compound; symmetry; case; functional; remark; result; lab value
single Mo atom on S-deficient freestanding monolayer 1H-WS2, one S atom removed from the top surface; -; -; RPBE on r²SCAN+rVV10 geometries; the same calculation in r2SCAN+rVV10 missed its lab check; "Eb at the lowest-energy site, relative to the free atom (positive = bound) 2.98 eV; ETS (through-sheet penetration, free atom = 0) 2.02 eV; energy change from an adatom on the pristine sheet to the most stable site -2.67 eV; transition-state energy for passing through the sheet, relative to an adatom on the pristine sheet 2.33 eV"; -
Sc-doped wurtzite AlN with Sc on 41.7% of cation sites; -; (0001) epitaxial film, biaxial strain of +3%, alloy modelled by one Al28Sc20N48 SQS, spatially uniform P reversal passing through hexagonal BN-like layers; r²SCAN+rVV10; -; "½ΔP on switching, c-axis component 70.1 μC/cm²; average anion displacement relative to the cations 0.644 angstrom; effective charge per anion over the polarisation reversal path -3.20 e"; -
gaseous NbOCl3; -; name: trichlorooxoniobium; ωB97M-V without VV10//ωB97X-D3(BJ); not checked against measurements; mean static electronic polarisability 12.5 Å³; -
Al/Co-terminated CoAl(110) with one Al atom 2.1 Å below the surface replaced by C; -; carbon relaxes away from the ideal site; rev-vdW-DF2; this method missed its lab check on pure metals; "C-on-Al formation energy E_form (chemical potentials: gas-phase CH4 − 2 H2 for C, elemental solid for Al) 3.96 eV; segregation energy ΔE_seg referenced to a like site 4.1 Å beneath the surface (negative values favour this site) -0.86 eV"; -
single Sr atom on free-standing graphene with a six-atom vacancy (one ring removed) whose 6 edge atoms are substituted by O; -; -; RPBE on r²SCAN+rVV10 geometries; the same calculation in r2SCAN+rVV10 missed its lab check; "Eb at the lowest-energy site, relative to the free atom (positive = bound) 1.46 eV; energy change from an adatom on the pristine sheet to the most stable site -1.10 eV"; -
Al(NEt2)3 adsorbed on α-cristobalite SiO2(101) with 4.9 single silanols per nm²; -; molecularly adsorbed at 0.61 per nm²; rev-vdW-DF2//r²SCAN+rVV10; "the same calculation in r2SCAN+rVV10 missed its lab check; counts from the monomer, though the vapour can be largely dimers; at best metastable, as a reacted form is lower in r2SCAN+rVV10"; adsorption energy (negative if bound) -1.33 eV; -
polar dissociation of an isolated WF3(NH2) molecule to WF3⁺ and NH2⁻ by electron impact; -; -; r²SCAN-D4//ωB97X-D3(BJ); "not checked against measurements; a ground state's spin is unsure"; 0 K thermochemical limit for the reaction 11.45 eV; -
L12 Rh3Zr; Pm-3m; -; RPBE; -; lattice constant a 3.9808 angstrom; a = 3.928 Å (Cu3Au-type, zirconium-rich limit of homogeneity range)
reaction Co(tmeda)* → Co* + tmeda* on Si-terminated CoSi2(111) precovered with 16.1 Si per nm²; -; 1.12 nm² cell, tmeda: tetramethylethylenediamine; RPBE//rev-vdW-DF2; the top lies below the separated reactants or products; "activation barrier relative to the adsorbed reactant 0.47 eV; Ea of the reverse step, with the products adsorbed apart as the reference -0.41 eV; transition-state energy relative to that on the clean surface, both referenced to the gas phase 0.73 eV"; -
third transition state in the aqueous cleavage of the Si-N bond of Si(NH2)2F-NHSiH3 (a cluster model of silicon nitride) by water (helped by NH4⁺); -; "3 further explicit waters, etchant at 1 mol/L, associative path; at this point: 2 H transfers"; B3LYP-D4/C-PCM; -; "Si–N(leaving group) distance 1.721 angstrom; unsigned wavenumber of the imaginary mode 970 cm^-1"; -
hexafluorobutadiene adsorbed on Si0.5Ge0.5(100)-(2×1), with one H on each dimer atom; -; molecularly adsorbed at 0.82 per nm²; rev-vdW-DF2//r²SCAN+rVV10; "not checked against measurements; one random arrangement of the alloy; at best metastable, as a reacted form is lower in r2SCAN+rVV10"; adsorption energy (negative if bound) -0.28 eV; -
surface decomposition of MoOCl2* to MoOCl* + Cl* on the Si termination of Mo5Si3(110); -; -; RPBE//rev-vdW-DF2; "the barrier may be too low, as DFT didn't follow the whole path; the saddle is mainly another motion than the bond's breaking"; activation barrier relative to the adsorbed reactant 0.48 eV; -
amorphous InGaZnO4; -; "Ga atom (bonded to 5 O; 3.34 Å from the defect) at an O vacancy holding one H (charge +1; as H on metal; the missing O was bonded to 3 In and 1 Zn; nearest metals In at 2.1 Å, In at 2.3 Å, In at 2.4 Å, Zn at 2.4 Å and Zn at 3.0 Å)"; r²SCAN; "such values missed their lab check; a learned potential made the glass"; "C_Q(⁷¹Ga) -21.8 MHz; ηQ 0.20"; -
atomic S adsorbed on Ru(0001), with a full layer of H in fcc hollows; -; coverage 0.99 per nm²; r²SCAN+rVV10; -; "adsorption-induced deformation energy of the surface 1.24 eV; interaction term of the adsorption energy, with adsorbate and surface in their deformed geometries -5.58 eV; adsorption energy contribution from nonlocal vdW correlation -0.21 eV; zero-point vibrational energy difference upon adsorption 0.05 eV; ω_max of the adsorbate (harmonic) 394 cm^-1"; -
the aqueous cleavage of the Ge-H bond of GeH(SiH3)(OH)-H (a cluster model of SiGe) by HF2⁻; -; 3 further explicit waters, etchant at 1 mol/L, associative path; ωB97M-V/C-PCM//B3LYP-D4; this method missed its lab check; "Gibbs free energy of the reactant complex relative to the separated reactants at 25 °C 23.4 kJ mol⁻¹; relative Gibbs free energy of TS1 (Ge-F bond forming and 2 H transfers, 25 °C, separated reactants set to zero) 46.9 kJ mol⁻¹; ΔGIM relative to the sum of the isolated reactants (adduct intermediate, T = 25 °C) 34.0 kJ mol⁻¹; G_rel of the second TS (Ge–H bond rupture with H transfer, 25 °C, zero at the isolated reactants) 118.5 kJ mol⁻¹; Gibbs free energy of the product complex relative to the separated reactants at 25 °C -12.0 kJ mol⁻¹"; -
NH3-assisted hydrolysis of the Si–O bond in the SiO2 cluster model Si(OSiH3)2F-OSiH3 in aqueous solution; -; extra explicit waters: 3, etchant: 1 M, mechanism: associative; r²SCAN-D4/SMD//B3LYP-D4; this method missed its lab check; "Gibbs free energy of the reactant complex relative to the separated reactants at 25 °C 27.3 kJ mol⁻¹; first transition-state free energy with respect to infinitely separated reactants (silicon–oxygen bond formation and hydrogen transfer, 25 °C) 55.0 kJ mol⁻¹; G_rel of the 1st intermediate (adduct, T = 25 °C, referenced to separated reactants) 3.0 kJ mol⁻¹; relative Gibbs energy of the adduct INT2 (25 °C, separated reactants as zero) 49.4 kJ mol⁻¹; ΔG(separated reactants → adduct IM3) at 25 °C 48.3 kJ mol⁻¹; Gibbs free energy of the product complex relative to the separated reactants at 25 °C 3.8 kJ mol⁻¹"; -
titanium carbide; Fm-3m; neutral titanium-site vacancy (V_Ti), reconstructed geometry with off-site host C, μ_Ti = μ(pure Ti); PBEsol on rescaled r²SCAN geometries; not checked against measurements; formation energy 5.80 eV; -
fourth transition state in the aqueous cleavage of the Si-N bond of Si(NH2)2F-NHSiH3 (a cluster model of silicon nitride) by HF with acetic acid; -; "3 further explicit waters, etchant at 1 mol/L, its parts already together, associative path; at this point: H transfer"; B3LYP-D4/C-PCM; -; "Si–N(leaving group) distance 1.782 angstrom; unsigned wavenumber of the imaginary mode 689 cm^-1"; -
a-In–Ga–Zn–O with cation ratio In:Ga:Zn = 1:1:2; -; "O atom (bonded to 1 In and 3 Zn; 3.71 Å from the defect) at an O vacancy holding one H (charge +1; as H on metal; the missing O was bonded to 1 In and 3 Zn; nearest metals Zn at 1.8 Å, In at 2.1 Å, Zn at 2.3 Å, Zn at 2.5 Å and Zn at 3.6 Å)"; HSE06 on r²SCAN geometries; "such values missed their lab check; a learned potential made the glass"; ¹⁷O C_Q 2.92 MHz; -
GeNiTi; Pnma; at the r2SCAN equilibrium geometry, lattice constants ordered b < a < c; LAK; -; G/A (ballistic) across (111) 0.0699 ×10¹⁵ S/m²; -
gas-phase EI fragmentation BH2 + e⁻ → [BH]⁺ + H + 2e⁻; -; -; ωB97M-V//ωB97X-D3(BJ); not checked against measurements; 0 K thermochemical limit for the reaction 13.20 eV; -
amorphous HfO2 with 6.7 OH groups/nm²; -; "surface O atom (bonded to H and Hf, and to Mg of the adsorbate; 1.2 Å below the adsorbate-free surface's top heavy atom; one of 2 alike) beside intact adsorbed MgCp2, at a coverage of 0.84/nm²"; PBEsol ΔSCF on r²SCAN+rVV10 geometries; "its lab check passed, but had no case like this; one small patch, and a learned potential made the glass; partly dissociated, with a bond stretched by over 18%"; "O 1s core ionization energy (relative to the vacuum level of the surface with no adsorbate, calibrated using one experimental peak) 535.51 eV; O 1s core-level shift with respect to the substrate line 1.00 eV"; -
reaction Mo(PF3)6* → Mo(PF3)5* + PF3* on Si-terminated tetragonal MoSi2(112) precovered with 15.7 Si per nm²; -; 1.65 nm² surface supercell; harmonic transition-state theory on optB88-vdW//rev-vdW-DF2; "the same calculation in rev-vdW-DF2 missed its lab check on clean surfaces' barriers; the surface itself rearranges; the layer rearranges into a lower form than its reference; the search may have missed a lower arrangement of the layer; the layer is metastable"; "log10(k1/s⁻¹), forward step, T = 200 °C 4.0; log10(k1/s⁻¹), forward step, T = 300 °C 5.6; log10(k1/s⁻¹), forward step, T = 400 °C 6.8; common logarithm of the rate constant of the back reaction in s⁻¹ per site, at 300 °C and unit coverages -1.7; log10 of the reactive sticking coefficient at 300 °C -0.3"; -
hafnium; P6_3/mmc; In_Hf at the (0001) I2 stacking fault; RPBE on r²SCAN geometries; not checked against measurements; E_seg at the site nearest the fault plane, negative for binding -0.363 eV; -